Calculated properties

monoclinic YMoN3 in P2_1/m, No. 11 / PET-OMAD-S (machine-learned potential) / B_0: 131 GPa
tetragonal Zr2NiCu3Si4 in P-4m2, No. 115 / DFT-r2SCAN / a: 3.745 Å / lattice parameter c: 10.01 Å
Y3C, slab cut parallel to the (11-20) plane, thickness of about 7 Å, with substitution of the outermost Y by La / DFT-r2SCAN / E_vac − E_F: 2.5 eV
orthorhombic CsNa2F3 in Immm, No. 71 / DFT-r2SCAN / effective mass of electrons: 0.52 m₀
hexagonal Mg3Y3IrPt2 in P-62m, No. 189 / DFT-HSE06 / mean density of states in a window of roughly ±0.2 eV centred on E_F: 0.538 states/eV per atom
tetragonal Ba2Bi in I4/mmm, No. 139, lead substitutional on bismuth (Pb_Bi), 1-in-10 replacement / DFT-r2SCAN (remark: doubtful: the average over energy may be far from the value at the Fermi level itself, and can even change the other way) / mean density of states in a window of roughly ±0.4 eV centred on E_F: 0.451 states/eV per atom
rhombohedral Ta2W3S9Se in R3m, No. 160 / r2SCAN+rVV10 / a: 3.246 Å / lattice parameter c: 92.94 Å
trigonal Ba2Zn2O2SeTe in P3m1, No. 156, iodine substitutional on selenium (I_Se), 1-in-4 replacement / DFT-HSE06 (remark: doubtful: it includes the strain energy of another functional's geometry) / ΔE_sub: 1.8 eV
tetragonal TiRu2NiAlSi in I4mm, No. 107 / PET-OMat-S (machine-learned potential) / B_0: 202 GPa
tetragonal zircon BiVO4 in I4_1/amd, No. 141, tungsten substitutional on vanadium (W_V), 12.5% W doping / DFT-PBEsol / net spin magnetisation per cell: 1 μB / largest on-site spin moment: 0.403 μB
hexagonal Co3Ni in P-6m2, No. 187 / DFT-PBEsol / volume: 10 A^3/atom
BaCuSn in C2/m, (110) surface, 12.4 Å film / DFT-HSE06 (remark: doubtful: it includes the strain energy of another functional's geometry) / surface formation energy: 0.7 J m⁻²
monoclinic Pb3Hg3SeS5 in Cm, No. 8 / DFT-r2SCAN (remark: doubtful) / orientationally averaged effective hole mass (harmonic average): 0.892 m₀
(11-20) trigonal PdNi5 surface in P-3m1, No. 164, t_film = 7.6 Å / DFT-HSE06 / magnetic moment: 0.8 μ_B/atom
MnCoNiSe3 in P21/m, sheet, 2 layers / SOGGA (remark: doubtful) / magnetic moment: 0.2 μ_B/atom
Pd5AuIn6 in P2/m, (001) surface, 7.0 Å film / DFT-HSE06 (remark: doubtful: it includes the strain energy of another functional's geometry) / surface formation energy: 0.8 J m⁻²